GaSe, doped with 10^17.5 cm⁻³ Cd, grown at 600 °C with anion share 0
functional: VASP (PBEsol with hybrid band edges)
log₁₀ of the valence-band hole concentration in cm⁻³: 13.95
decimal logarithm of the compensation charge density in cm⁻³: 17.5
solid solubility as log10(atoms/cm³): 18.11
supersaturation Δμ: -0.209 eV

nitrogen-doped ZnSe with a dopant concentration of 10^20.7 cm⁻³, annealed at 600 °C after growth at 600 °C, an anion share of 0 and a hydrogen partial pressure of 10^0 bar
functional: our DFT code (r²SCAN)
log₁₀ of the valence-band hole concentration in cm⁻³: 20.58
solid solubility as log10(atoms/cm³): 19.48
supersaturation Δμ: 0.213 eV

niobium-doped MoS2 with a dopant concentration of 10^20.5 cm⁻³, annealed at 475 °C after growth at 1100 °C, an anion share of 0.8 and a hydrogen partial pressure of 10^−1.5 bar
functional: our DFT code (r²SCAN)
remark: hydrogen from H2 or its compound with the anion, whichever gives it the lower chemical potential
log₁₀ of the valence-band hole concentration in cm⁻³: 20.50
acceptor ionization energy: 0.0980 eV
solid solubility as log10(atoms/cm³): 20.88
supersaturation Δμ: -0.280 eV

CuI, doped with 10^15.5 cm⁻³ Li, grown at 100 °C with anion share 0.8 and 10^0 bar of hydrogen
functional: HSE (33% exact exchange) defect energies with mass action
remark: hydrogen from H2 or its compound with the anion, whichever gives it the lower chemical potential
log₁₀ of the valence-band hole concentration in cm⁻³: 19.86
solid solubility as log10(atoms/cm³): 19.68
supersaturation Δμ: -0.310 eV

Zn-doped GaAs (10^18 cm⁻³) grown at 650 °C with an anion share of 0.5
functional: HSE (33% exact exchange) defect energies in mass action
log₁₀ of the valence-band hole concentration in cm⁻³: 17.92
supersaturation Δμ: -0.608 eV

Nb-doped MoTe2 (10^19.5 cm⁻³) grown at 800 °C with an anion share of 0.8
functional: VASP (PBEsol with hybrid band edges)
log₁₀ of the valence-band hole concentration in cm⁻³: 18.91
acceptor ionization energy: 0.110 eV
supersaturation Δμ: -0.564 eV

Al-doped 3C-SiC (10^17 cm⁻³) grown at 1600 °C with an anion share of 0
functional: VASP (PBEsol)
log₁₀ of the valence-band hole concentration in cm⁻³: 16.97
decimal logarithm of the compensation charge density in cm⁻³: 15.15
supersaturation Δμ: -0.948 eV

Ta-doped WS2 (10^18.7 cm⁻³) grown at 700 °C with an anion share of 0.1
functional: HSE06 defect energies with mass action
log₁₀ of the valence-band hole concentration in cm⁻³: 17.49
solid solubility as log10(atoms/cm³): 20.43
supersaturation Δμ: -0.812 eV

Si_(1−x)Ge_x (x = 45%) doped with 10^20 cm⁻³ Ga and grown at 600 °C
functional: HSE (25% exact exchange in Si, 33% in Ge) defect energies with mass action
log₁₀ of the valence-band hole concentration in cm⁻³: 20.00
solid solubility as log10(atoms/cm³): 19.62
supersaturation Δμ: 0.149 eV

Be-doped GaAs (10^19.6 cm⁻³) grown at 900 °C with an anion share of 0.53
functional: our DFT code (r²SCAN)
log₁₀ of the valence-band hole concentration in cm⁻³: 19.60
acceptor ionization energy: 0.0202 eV
solid solubility as log10(atoms/cm³): 20.73
supersaturation Δμ: -0.642 eV

cubic BN doped with beryllium to a concentration of 10^19.5 cm⁻³ and grown at 1100 °C and anion share 0.5
functional: our DFT code (r²SCAN)
log₁₀ of the valence-band hole concentration in cm⁻³: 18.99
acceptor ionization energy: 0.174 eV
decimal logarithm of the compensation charge density in cm⁻³: 16.19
supersaturation Δμ: 0.985 eV

GaAs grown at 900 °C with anion share 0.5, incorporating 20% GaP and 10^18.8 beryllium atoms per cm³
functional: VASP (PBEsol with hybrid band edges)
log₁₀ of the valence-band hole concentration in cm⁻³: 18.79
supersaturation Δμ: -0.567 eV